Computed values

PbNi7Ge12O32 [Cm, #8] | r2SCAN+U | enthalpy of formation -1.63 eV atom⁻¹
(112)-oriented CaHfO3 surface [I4/mcm, #140] | r2SCAN meta-GGA (remark: perhaps lowered by a distortion) | surface energy per unit area 1.32 J m⁻²
CaYZn10 [Pmmm, #47] | r2SCAN meta-GGA | cell volume per atom 16.8 A^3/atom
Hf6Ni8Be15 [Fm-3m] | DFT (PBEsol) | incompressibility 157 GPa
(10-10)-oriented Hf5Ti3N surface [P6_3/mcm, #193] | r2SCAN meta-GGA | surface energy per unit area 1.81 J m⁻²
Sr16Sc7TiW8O48 [P-1, #2] | r2SCAN+U | ρ 6.43 g/cm3 | energy relative to competing phases 6 meV per atom
Ag2SnTe2S [Cmc2_1, #36] | r2SCAN meta-GGA | ρ 5.70 g/cm3 | energy relative to competing phases 40 meV per atom | cohesive energy per atom 2.93 eV atom⁻¹
Ac4GeTe3 [Cmmm, #65] | r2SCAN+rVV10 | ρ 7.69 g/cm3 | energy relative to competing phases 4 meV per atom | cohesive energy per atom 5.02 eV atom⁻¹ | DOS(E_F) 0.39 per eV per atom